DFT results

r²SCAN predicts that AgAu2Zn (space group Immm) has an absorption of a small sphere in water (400 to 700 nm) of 26 μm²/μm³ and an absorption of a small sphere in water (700 to 1350 nm) of 1.8 μm²/μm³.
r²SCAN gives NiIr₃Si₂ (space group P4̄m2) an absorption of a small sphere in water (400 to 700 nm) of 24 μm²/μm³ and an absorption of a small sphere in water (700 to 1350 nm) of 3.2 μm²/μm³.
r²SCAN gives Ir₂PdGa₃ (space group P4/mmm) an absorption of a small sphere in water (400 to 700 nm) of 18 μm²/μm³ and an absorption of a small sphere in water (700 to 1350 nm) of 6.5 μm²/μm³.
r²SCAN predicts that Ca₂Au₇Al₁₂ (space group P3̄) has an absorption of a small sphere in water (400 to 700 nm) of 15 μm²/μm³ and an absorption of a small sphere in water (700 to 1350 nm) of 4.5 μm²/μm³.
r²SCAN+rVV10 gives Sr₃Cu₂Sb₄ (space group C2/m) an absorption of a small sphere in water (400 to 700 nm) of 16 μm²/μm³ and an absorption of a small sphere in water (700 to 1350 nm) of 4.3 μm²/μm³.
r²SCAN+rVV10 predicts that Ca₄Te₃ (space group R3̄m) has an absorption of a small sphere in water (400 to 700 nm) of 5.4 μm²/μm³ and an absorption of a small sphere in water (700 to 1350 nm) of 7.3 μm²/μm³.
r²SCAN predicts that Ca5Pd4Pt (space group P4/mmm) has an absorption of a small sphere in water (400 to 700 nm) of 37 μm²/μm³ and an absorption of a small sphere in water (700 to 1350 nm) of 3.7 μm²/μm³.
r²SCAN gives simple hexagonal Sn an absorption of a small sphere in water (400 to 700 nm) of 4.1 μm²/μm³ and an absorption of a small sphere in water (700 to 1350 nm) of 2.0 μm²/μm³.
r²SCAN gives WP (space group P6̄m2) an absorption of a small sphere in water (400 to 700 nm) of 11 μm²/μm³ and an absorption of a small sphere in water (700 to 1350 nm) of 8.6 μm²/μm³.
r²SCAN gives ScZn₂Al (space group Amm2) an absorption of a small sphere in water (400 to 700 nm) of 17 μm²/μm³ and an absorption of a small sphere in water (700 to 1350 nm) of 4.7 μm²/μm³.
r²SCAN+rVV10 predicts that LaYTe₂ (space group R3m) has an absorption of a small sphere in water (400 to 700 nm) of 18 μm²/μm³ and an absorption of a small sphere in water (700 to 1350 nm) of 13 μm²/μm³.
r²SCAN predicts that Cu₂PdGeS₄ (space group I4̄2m) has an absorption of a small sphere in water (400 to 700 nm) of 13 μm²/μm³ and an absorption of a small sphere in water (700 to 1350 nm) of 18 μm²/μm³.
r²SCAN predicts that Ca2MgZn6 (space group P-3m1) has an absorption of a small sphere in water (400 to 700 nm) of 18 μm²/μm³ and an absorption of a small sphere in water (700 to 1350 nm) of 1.9 μm²/μm³.
r²SCAN gives Zr₄RhZn (space group P4/mmm) an absorption of a small sphere in water (400 to 700 nm) of 13 μm²/μm³ and an absorption of a small sphere in water (700 to 1350 nm) of 4.7 μm²/μm³.
r²SCAN gives Nb₄GeC₂ (space group Cmcm) an absorption of a small sphere in water (400 to 700 nm) of 14 μm²/μm³ and an absorption of a small sphere in water (700 to 1350 nm) of 4.1 μm²/μm³.
r²SCAN gives CaY₂Zn (space group P4/mmm) an absorption of a small sphere in water (400 to 700 nm) of 32 μm²/μm³ and an absorption of a small sphere in water (700 to 1350 nm) of 5.8 μm²/μm³.
r²SCAN predicts that Y₂NiZn₂ (space group C2/m) has an absorption of a small sphere in water (400 to 700 nm) of 23 μm²/μm³ and an absorption of a small sphere in water (700 to 1350 nm) of 5.3 μm²/μm³.
r²SCAN gives RhPd₄In₅ (space group P4/mmm) an absorption of a small sphere in water (400 to 700 nm) of 28 μm²/μm³ and an absorption of a small sphere in water (700 to 1350 nm) of 5.1 μm²/μm³.
r²SCAN+rVV10 gives CuPtTe₄ (space group P2/m) an absorption of a small sphere in water (400 to 700 nm) of 18 μm²/μm³ and an absorption of a small sphere in water (700 to 1350 nm) of 3.2 μm²/μm³.
r²SCAN gives Pt₆Al₂B (space group Fm3̄m) an absorption of a small sphere in water (400 to 700 nm) of 13 μm²/μm³ and an absorption of a small sphere in water (700 to 1350 nm) of 2.3 μm²/μm³.
r²SCAN gives Nb₅PdPt₄ (space group P4/mmm) an absorption of a small sphere in water (400 to 700 nm) of 13 μm²/μm³ and an absorption of a small sphere in water (700 to 1350 nm) of 4.0 μm²/μm³.
r²SCAN gives Ba₃In₃Sn₈ (space group Immm) an absorption of a small sphere in water (400 to 700 nm) of 14 μm²/μm³ and an absorption of a small sphere in water (700 to 1350 nm) of 3.9 μm²/μm³.
r²SCAN predicts that VCoAs (space group F4̄3m) has an absorption of a small sphere in water (400 to 700 nm) of 6.9 μm²/μm³ and an absorption of a small sphere in water (700 to 1350 nm) of 3.8 μm²/μm³.
r²SCAN gives Ba₂Au₂SnAs (space group P6̄m2) an absorption of a small sphere in water (400 to 700 nm) of 20 μm²/μm³ and an absorption of a small sphere in water (700 to 1350 nm) of 5.2 μm²/μm³.
r²SCAN predicts that Cu₁₂Sb₄S₁₃ tetrahedrite has an absorption of a small sphere in water (400 to 700 nm) of 8.2 μm²/μm³ and an absorption of a small sphere in water (700 to 1350 nm) of 2.1 μm²/μm³.
r²SCAN predicts that Zr₅SnSb₃ (space group P6₃/mcm) has an absorption of a small sphere in water (400 to 700 nm) of 15 μm²/μm³ and an absorption of a small sphere in water (700 to 1350 nm) of 5.0 μm²/μm³.
r²SCAN predicts that CrPdAl2 (space group P4/mmm) has an absorption of a small sphere in water (400 to 700 nm) of 13 μm²/μm³ and an absorption of a small sphere in water (700 to 1350 nm) of 6.6 μm²/μm³.
r²SCAN gives La2IrSn (space group P21/m) an absorption of a small sphere in water (400 to 700 nm) of 15 μm²/μm³ and an absorption of a small sphere in water (700 to 1350 nm) of 6.8 μm²/μm³.
r²SCAN predicts that PrPdP (space group P6₃/mmc) has an absorption of a small sphere in water (400 to 700 nm) of 15 μm²/μm³ and an absorption of a small sphere in water (700 to 1350 nm) of 3.2 μm²/μm³.
r²SCAN predicts that GdPaMn₄Si₄ (space group P4/mmm) has an absorption of a small sphere in water (400 to 700 nm) of 14 μm²/μm³ and an absorption of a small sphere in water (700 to 1350 nm) of 5.1 μm²/μm³.
r²SCAN gives La8IrIn2 (space group C2/m) an absorption of a small sphere in water (400 to 700 nm) of 16 μm²/μm³ and an absorption of a small sphere in water (700 to 1350 nm) of 4.3 μm²/μm³.
r²SCAN predicts that Ta2AlC (space group R3m) has an absorption of a small sphere in water (400 to 700 nm) of 13 μm²/μm³ and an absorption of a small sphere in water (700 to 1350 nm) of 5.9 μm²/μm³.